Computed values

Calculations on the (111) δ′-Al3Li surface (Pm-3m, #221) (d_slab = 11.6 Å) with r2SCAN meta-GGA (remark: doubtful) yield a density of states N(E) averaged over approximately EF ± 0.2 eV of 0.371 states/eV per atom. With DFT (PBEsol), we obtain for the (11-20) surface of Li4MgHg2Ge (R3m) (11.4 Å film) a density of states N(E) averaged over approximately EF ± 0.2 eV of 0.282 states/eV per atom.